DFT results

Compound  Space group  Theory  Remark  Result
potassium indium telluride (KInTe$_{2}$)  I4/mcm  r²SCAN  no self-trapped carrier was found  hole self-trapping energy 0.00 eV
CdGa4Sb4S  R3m  r²SCAN  no self-trapped carrier was found  hole self-trapping energy 0.00 eV
chalcopyrite ZnSiAs$_{2}$  -  r²SCAN  no self-trapped carrier was found  hole self-trapping energy 0.00 eV
CaGeO3  C2/c  r²SCAN  -  hole self-trapping energy 0.899 eV; depth of the self-trapped hole's level 2.26 eV
Ga$_{3}$SiCN$_{3}$  Pm  r²SCAN  no self-trapped carrier was found  hole self-trapping energy 0.00 eV
magnesium mercury cadmium selenide (Mg$_{2}$HgCdSe$_{4}$)  I-42m  r²SCAN+rVV10  no self-trapped carrier was found  hole self-trapping energy 0.00 eV
SnZnAsP  Cc  r²SCAN  no self-trapped carrier was found  hole self-trapping energy 0.00 eV
barium copper tin sulfide (BaCu$_{2}$SnS$_{4}$)  P3$_{1}$21  r²SCAN  no self-trapped carrier was found  hole self-trapping energy 0.00 eV
cesium lanthanum zinc telluride (CsLaZnTe$_{3}$)  Cmcm  r²SCAN  no self-trapped carrier was found  hole self-trapping energy 0.00 eV
Cd$_{2}$MgSe$_{2}$S  Cmc2$_{1}$  r²SCAN+rVV10  no self-trapped carrier was found  hole self-trapping energy 0.00 eV
K5Br4Cl  R-3m  r²SCAN+rVV10  -  hole self-trapping energy 0.68 eV; depth of the self-trapped hole's level 2.43 eV; hole hopping barrier 0.262 eV
SrMg$_{2}$P$_{2}$O$_{8}$  P2$_{1}$/c  r²SCAN  -  hole self-trapping energy 1.179 eV; depth of the self-trapped hole's level 2.75 eV
strontium vanadium nitride (Sr$_{2}$VN$_{3}$)  C2/c  r²SCAN+rVV10  no self-trapped carrier was found  hole self-trapping energy 0.00 eV
In$_{2}$ZnGeN$_{4}$  I-42m  r²SCAN  no self-trapped carrier was found  hole self-trapping energy 0.00 eV
Zn4O3S  I-42m  r²SCAN  no self-trapped carrier was found  hole self-trapping energy 0.00 eV
rock-salt YN  -  r²SCAN+rVV10  no self-trapped carrier was found  hole self-trapping energy 0.00 eV
LaAsO$_{3}$  P2$_{1}$/m  r²SCAN  -  hole self-trapping energy 0.41 eV
BaSr2(PO4)2  R3m  r²SCAN  -  hole self-trapping energy 1.063 eV; depth of the self-trapped hole's level 3.00 eV
double perovskite TiMgLa$_{2}$O$_{6}$  -  r²SCAN  -  hole self-trapping energy 0.385 eV; depth of the self-trapped hole's level 1.39 eV
SrCu2SiS4  P3121  r²SCAN  no self-trapped carrier was found  hole self-trapping energy 0.00 eV
Ba$_{3}$P$_{2}$Se$_{4}$O$_{4}$  P-1  r²SCAN  -  hole self-trapping energy 0.10 eV; depth of the self-trapped hole's level 0.89 eV
cesium yttrium selenide (CsYSe$_{4}$)  P4/nbm  r²SCAN  no self-trapped carrier was found  hole self-trapping energy 0.00 eV
Sn2O3  R-3  r²SCAN+rVV10  no self-trapped carrier was found  hole self-trapping energy 0.00 eV
ilmenite TiMgO$_{3}$  -  r²SCAN  -  hole self-trapping energy 0.701 eV; depth of the self-trapped hole's level 1.92 eV